Computed values

elementary step Al(C2H5)Cl2* + * → AlCl2* + C2H5* on Al-terminated Al3Ti(110) | RPBE//rev-vdW-DF2 | activation barrier from the adsorbed reactant 0.45 eV | energy of the transition state relative to the gas-phase reactant -0.41 eV
diamond cubic Si [Fd-3m], Pt on Si's site, in its lowest form at each charge | DD-r²SCAN (remark: the spin is unsure) | transition level above valence band (0/-1) 0.86 eV | pressure coefficient of the transition level's height above the valence band (0/-1) 1 meV/GPa | pressure coefficient of the transition level's depth below the conduction band (0/-1) -18 meV/GPa; vs measured: Si (Fd-3m): defect level above the valence band = 0.42 eV (for Pt, acceptor)
Ru(0001) slab with an ordered (2×2) overlayer of O adatoms in threefold hcp positions (¼ monolayer), intact adsorbed AlMe2Cl, surface coverage 0.99 nm⁻² | r²SCAN on r²SCAN+rVV10 geometries | work function with the adsorbate 5.26 eV
an isolated pair of neutral Be and Au atoms, lowest electronic state found, relative to the separate atoms | scalar-relativistic LDA (remark: not checked against measurements) | interaction energy (0.45 Å apart) 698.8 eV | interaction energy (0.5 Å apart) 512.4 eV | interaction energy (0.6 Å apart) 291.7 eV | interaction energy (0.7 Å apart) 174.1 eV | interaction energy (0.8 Å apart) 106.2 eV | interaction energy (0.9 Å apart) 64.22 eV
(0001) surface of GaN, hydrogen-terminated away from the reaction site, reaction SiH4(g) + NH2* → NH(SiH3)* + H2(g) (exchange with a surface group; the two bonds swap partners) at a surface Ga atom, three out of four top-layer atoms carry H, as does an Ga next to the site, 1.05 nm² simulation cell | r²SCAN+rVV10 (remark: the saddle covers only a later part of the step; the surface rearranged as it relaxed) | zero-point correction to the activation barrier (from the start of the path) -0.16 eV | zero-point correction to the transition-state energy (relative to the separated reactants) -0.07 eV
wurtzite AlN [P63mc, no. 186], N-on-Al antisite defect, spin magnetic moments of 1 and 0 μB in charge states +1 and 0, respectively | r²SCAN (remark: such values missed their lab check) | relaxation energy (charge +1, from the geometry of charge 0) 1.42 eV | relaxation energy (charge 0, from the geometry of charge +1) 0.89 eV
H interstitial in amorphous Ga-Zn-O (Ga:Zn = 5:1), defect charge 0, H lying 2.13 Å from the closest O and bound to Zn at 1.86 Å and to Ga at 1.94 and 2.19 Å | r²SCAN (remark: a learned potential made the glass) | Bader charge of H -0.11 e
the gas-phase ion-pair formation e⁻ + SiCl3(NEtMe) → SiCl2(NEtMe)⁺ + Cl⁻ + e⁻ | r²SCAN-D4//ωB97X-D3(BJ) (remark: not checked against measurements) | thermochemical threshold energy at 0 K 7.70 eV
pristine iridium (111) substrate, surface Ir atom (bonded to 9 Ir, and to C of the adsorbate; 0.1 Å above the adsorbate-free surface's top heavy atom) beside reacted AlHMe2 (split into CH3Al (on Ir), H (on Ir) and CH3 (on Ir)), surface coverage 0.98 nm⁻² | PBEsol ΔSCF on r²SCAN+rVV10 geometries (remark: its lab check passed, but had no case like this; other products may be lower) | core-level Ir 4f7/2 binding energy (from the Fermi level, calibrated to one measured line) 60.51 eV | core-level Ir 4f7/2 binding-energy shift (relative to the substrate's own line) -0.30 eV
alpha-Al2O3, C–F defect pair (C_{Al}–F_{O}), minimum-energy configuration at every charge state | HSE06 (remark: the supercell may bias an open shell's anisotropy; a charge isn't stable at this strain; not checked against measurements) | transition level above the valence band top at +2% biaxial strain in the (001) plane (+2/+1) 4.430 eV
elementary step CH2CHCHCH2* + O* → CH2CHCCH2* + OH* on Mo(110) | harmonic transition-state theory on rev-vdW-DF2 (remark: this method missed its lab check on barriers) | log10 of the forward rate constant in s⁻¹ (200 °C, per site at unit coverages) -0.5 | log10 of the forward rate constant in s⁻¹ (300 °C, per site at unit coverages) 1.9 | log10 of the forward rate constant in s⁻¹ (400 °C, per site at unit coverages) 3.6 | log10 of the backward rate constant in s⁻¹ (300 °C, per site at unit coverages) 6.7
InGaZnO4 in a low-density amorphous state at 4.75 g/cm³, In atom (neighbours O at 2.08, 2.13 and 2.15 Å; H at 2.19 Å; nearest metal Zn at 3.00 Å; 1.81 Å from the defect) with the most spin in its sphere at an O vacancy holding one H (charge 0; as H on metal; the missing O was bonded to 1 In, 1 Ga and 1 Zn; nearest metals In at 1.8 Å, Zn at 2.0 Å, Ga at 2.3 Å, In at 3.7 Å and Zn at 4.1 Å) | HSE06 on r²SCAN geometries (remark: not checked against measurements; a learned potential made the glass; this method's Ga and In couplings were 30 to 70% too small in two measured radicals; the isotropic part lacks core polarization; this form is never the stable one in HSE06) | isotropic ¹¹⁵In hyperfine coupling 4700 MHz | principal ¹¹⁵In hyperfine value (smallest in size) 4619 MHz | principal ¹¹⁵In hyperfine value (middle in size) 4632 MHz | principal ¹¹⁵In hyperfine value (largest in size) 4847 MHz
gas-phase dissociative electron attachment e⁻ + MoO2(NEtMe) → MoO2 + NEtMe⁻ | B2GP-PLYP-D3(BJ)//ωB97X-D3(BJ) (remark: not checked against measurements) | thermochemical threshold energy at 0 K 3.45 eV
the gas-phase reaction TaF4(NEtMe) → TaF4(NHMe) + C2H4 | ωB97M(2)//PBE0-D3(BJ) (remark: not checked against measurements) | activation enthalpy at 298 K (one step) 291.6 kJ/mol
B in place of one Si atom 0.6 Å below the Ni-terminated δ-Ni2Si(100) surface, axes b < a < c | rev-vdW-DF2 (remark: this method missed its lab check on pure metals; the clean slab may be magnetic) | substitution energy (B taken from gaseous BH3 minus 3/2 H2, Si returned to solid Si) 0.45 eV
the gas-phase reaction In(OAc) → In + OAc | a collision-limit estimate on ωB97M-V//PBE0-D3(BJ) (remark: not checked against measurements; spin-orbit coupling is treated only roughly) | log10 of an upper bound on the high-pressure rate constant in s⁻¹ (200 °C) -31.1 | log10 of an upper bound on the high-pressure rate constant in s⁻¹ (300 °C) -22.9 | log10 of an upper bound on the high-pressure rate constant in s⁻¹ (400 °C) -17.1